- freestanding (112)-oriented tetragonal ZrO2 (P42/nmc) thin film with a thickness of 8 cation layers, Miller indices refer to a 3.6 × 3.6 × 5.2 Å cell, 3 O per 37 Å² cell on each surface replaced by 2 F each: r²SCAN+rVV10 (remark: not checked against measurements; it may have no barrier to the lower form; only metastable) mean bond length of O bound to 3 cations (at the surface) 2.06 Å, mean Bader charge of O bound to 3 cations (at the surface) -1.30 e
- free-standing HfO2 slab (parent phase: polar orthorhombic Pca21, orientation: (111), cation layers: 8), polarization along c, fluorine substituted for oxygen 2:1 on both surfaces, 4 O replaced per surface per 45 Å² cell: r²SCAN+rVV10 (remark: not checked against measurements) mean bond length of O bound to 3 cations (at the polarization's positive face) 2.05 Å, mean Bader charge of O bound to 3 cations (at the polarization's positive face) -1.25 e, mean bond length of O bound to 4 cations (at the polarization's positive face) 2.19 Å, mean Bader charge of O bound to 4 cations (at the polarization's positive face) -1.33 e
- free-standing Hf0.5Zr0.5O2 slab (parent phase: polar orthorhombic Pca21, orientation: (111), cation layers: 5), polar axis c, Hf and Zr in alternate planes, in-plane lattice relaxed, with areas as cut, with 1 × (OH⁻ added on the positive face and H⁺ added on the negative face) per 45 Å² cell: r²SCAN+rVV10 (remark: not checked against measurements) mean bond length of O bound to 3 cations (at the polarization's positive face) 2.17 Å, mean Bader charge of O bound to 3 cations (at the polarization's positive face) -1.32 e, mean bond length of O bound to 4 cations (at the polarization's positive face) 2.17 Å, mean Bader charge of O bound to 4 cations (at the polarization's positive face) -1.34 e, mean bond length of OH bound to 2 cations (at the polarization's positive face) 2.22 Å, mean Bader charge of OH bound to 2 cations (at the polarization's positive face) -0.69 e